Simulation summary

Na2NiO3 in C2/m; LDA+U; calculated smallest direct gap 1.526 eV
Be2Zn5S7 in R3m, +2% biaxial strain in the (0001) plane; HSE06; calculated smallest direct gap 3.657 eV; hole mass (harmonic mean over directions) 0.576 m_e; energy relative to the unstrained cell 7.167 meV/atom; mean in-plane stress, positive in tension 3.042 GPa